Simulation summary

bare W(110), surface W atom (bonded to 10 W, and to Cl of the adsorbate; level with the adsorbate-free surface's top heavy atom; one of 4 alike) beside the adsorbed product of the step WCl4* → WCl3* + Cl* (earlier: WCl5 dissociates at its bond to Cl), coverage 0.88 per nm² by r2SCAN+rVV10 (remark: the product may have lower forms) => shortest W–W bond 2.66 angstrom, length of the longest tungsten–tungsten bond 3.18 angstrom, tungsten–chlorine bond distance to the adsorbate 2.59 angstrom